DFT results

| formula | space group | method | result |
|---|---|---|---|
| LaNi5Sn | P63/mmc | r2SCAN meta-GGA | mean Bader charge (La) 1.39 e; mean Bader charge (Ni) -0.31 e; mean Bader charge (Sn) 0.14 e |
| triclinic Li2MnNpO6 | #1 | r2SCAN+U | mean Bader charge (Li) 0.90 e; mean Bader charge (Mn) 1.87 e; mean Bader charge (Np) 2.95 e; mean Bader charge (O) -1.11 e |
| triclinic C9H10AgClN6O4 | #2 | r2SCAN+rVV10 | mean Bader charge (Ag) 0.65 e; mean Bader charge (C) 0.65 e; mean Bader charge (O) -1.06 e; mean Bader charge (N) -1.15 e; mean Bader charge (H) 0.14 e; mean Bader charge (Cl) 3.30 e |
| rhombohedral YRu2RhGa4 | #166 | r2SCAN meta-GGA | mean Bader charge (Y) 1.71 e; mean Bader charge (Ru) -0.88 e; mean Bader charge (Rh) -0.71 e; mean Bader charge (Ga) 0.19 e |
| monoclinic Be3Fe4Si3O12Se | #3 | r2SCAN+U | mean Bader charge (Be) 1.77 e; mean Bader charge (Fe) 1.38 e; mean Bader charge (Si) 3.32 e; mean Bader charge (O) -1.64 e; mean Bader charge (Se) -1.10 e |
| MgHf3N | Cmcm | r2SCAN meta-GGA | mean Bader charge (Mg) 1.40 e; mean Bader charge (Hf) 0.23 e; mean Bader charge (N) -2.08 e |
| CeV2O5 | Cmcm | r2SCAN+U | mean Bader charge (Ce) 2.21 e; mean Bader charge (V) 2.05 e; mean Bader charge (O) -1.26 e |
| Y6In2O | Fm-3m | r2SCAN meta-GGA | mean Bader charge (Y) 1.13 e; mean Bader charge (In) -2.36 e; mean Bader charge (O) -1.61 e |
| tetragonal Mn2CoNi2PtAl2 | #115 | r2SCAN meta-GGA | mean Bader charge (Mn) 0.65 e; mean Bader charge (Co) -1.17 e; mean Bader charge (Ni) -0.84 e; mean Bader charge (Pt) -2.16 e; mean Bader charge (Al) 1.86 e |
| tetragonal In3Ga4 | #139 | r2SCAN meta-GGA | mean Bader charge (In) 0.11 e; mean Bader charge (Ga) -0.08 e |
| CaRhZnGe2 | I-4m2 | r2SCAN meta-GGA | mean Bader charge (Ca) 1.41 e; mean Bader charge (Rh) -0.72 e; mean Bader charge (Zn) 0.24 e; mean Bader charge (Ge) -0.46 e |
| monoclinic VFe4Ga | #12 | r2SCAN meta-GGA | mean Bader charge (V) 0.85 e; mean Bader charge (Fe) -0.17 e; mean Bader charge (Ga) -0.16 e |